First-principles data

| formula | symmetry | system | theory | remark | formation energy [eV] |
|---|---|---|---|---|---|
| alpha-cristobalite BeF2 | P41212 | neutral F interstitial, 48-atom cell, Be-rich | r2SCAN meta-GGA | - | 6.95 |
| S1 Te1 W1 | - | neutral S vacancy (V_{S}) in a sheet, 36-atom supercell, elemental reference states | HSE06 hybrid DFT | - | 3.16 |
| Ir3 Ru3 V2 | #6 | neutral vanadium-on-Ru antisite (site 1 of 3), 32-atom supercell, elemental reference states | HSE06 hybrid DFT | doubtful: it includes the strain energy of another functional's geometry | -0.78 |
| TiPd4 | I4/m | neutral Ti vacancy, 30-atom cell, Pd-rich | HSE06 hybrid DFT | doubtful: it includes the strain energy of another functional's geometry | 0.47 |
| Ca1 Cu7 O12 | #204 | neutral C interstitial defect (C_{i}), 40-atom supercell, elemental reference states | HSE06 hybrid DFT | doubtful: it includes the strain energy of another functional's geometry | -2.58 |
| In1 Pd5 Sc6 | #12 | neutral Pd vacancy (V_{Pd}) (site 3 of 3), 24-atom supercell, elemental reference states | rev-vdW-DF2 | doubtful: it includes the strain energy of another functional's geometry | 2.39 |
| Al2 Ga1 N2 P1 | #1 | neutral Al vacancy (V_{Al}) (site 2 of 4), 24-atom supercell, elemental reference states | BLYP | doubtful: it includes the strain energy of another functional's geometry | 2.96 |
| C7 Hf6 V1 | #12 | neutral C vacancy (Vac_{C}) (site 4 of 4), 42-atom supercell, elemental reference states | HSE06 hybrid DFT | doubtful: it includes the strain energy of another functional's geometry | -0.68 |
| Ba3 O9 Ta2 Zr1 | #123 | neutral O vacancy (V_{O}) (site 3 of 4), 30-atom supercell, elemental reference states | r2SCAN meta-GGA | - | 7.14 |
| Ir2AuZn4 | Cmmm | neutral Au vacancy, 28-atom cell, from the pure elements | r2SCAN meta-GGA | - | 0.47 |
| Cu1 Sb3 Sr2 Zn2 | #194 | neutral Zn-on-Cu antisite (Zn_{Cu}), 48-atom supercell, elemental reference states | HSE06 hybrid DFT | doubtful: it includes the strain energy of another functional's geometry | 0.58 |
| Cd1 O5 Si1 Sn1 | #15 | neutral Cd vacancy (V_{Cd}), 48-atom supercell, elemental reference states | DFT-LDA | doubtful: it includes the strain energy of another functional's geometry | 6.30 |
| In1 Pd12 Y3 | #123 | neutral Y vacancy (V_{Y}) (site 1 of 2), 32-atom supercell, elemental reference states | SevenNet-0 (machine-learned potential) | - | 4.52 |
| Ag1 La1 Se3 Sr1 | #12 | neutral La vacancy (V_{La}), 36-atom supercell, elemental reference states | DFT (PBEsol) | - | 7.00 |
| Ga3Al3P4As2 | P3m1 | neutral As-on-Al antisite (site 1 of 3), 48-atom cell, from the pure elements | DFT-LDA | doubtful: it includes the strain energy of another functional's geometry | 2.36 |
| ordered Ta0.5Nb0.5P | #7 | neutral interstitial P (P_{i}), 32-atom supercell, elemental reference states | PET-MAD-S 1.6 (machine-learned potential) | - | 3.59 |
| BiTaO4 | Pnc2 | neutral Ta vacancy, 24-atom cell, from the pure elements | r2SCAN meta-GGA | - | 15.04 |
| Ga2 Ge1 Rh2 | #164 | neutral Rh-on-Ge antisite (Rh_{Ge}), 30-atom supercell, elemental reference states | PET-MAD-S 1.6 (machine-learned potential) | - | 1.17 |
| Hf3TiS7Se | Cm | neutral S vacancy (site 3 of 7), 36-atom cell, from the pure elements | SevenNet-l3i5 (machine-learned potential) | doubtful: it includes the strain energy of another functional's geometry | 2.38 |
| Mg1 Pt1 Sc1 | #62 | neutral Sc-on-Mg antisite (Sc_{Mg}), 24-atom supercell, elemental reference states | r2SCAN-L | doubtful: it includes the strain energy of another functional's geometry | -0.04 |
| Ag1 Au5 Ga1 | #123 | neutral Au vacancy (V_{Au}) (12-fold site), 28-atom supercell, elemental reference states | DFT (PBEsol) | - | 0.75 |
| Sr2Au2Al | Fdd2 | neutral O interstitial, 30-atom cell, from the pure elements | r2SCAN+rVV10 | doubtful: it includes the strain energy of another functional's geometry | -5.12 |
| Cd1 Cu4 Yb1 | #216 | neutral Cd-on-Yb antisite (Cd_{Yb}), 24-atom supercell, elemental reference states | DFT (PBEsol) | - | 1.58 |
| Ag1 Mg5 Zn2 | #69 | neutral Ag vacancy (V_{Ag}), 32-atom supercell, elemental reference states | r2SCAN meta-GGA | - | 1.08 |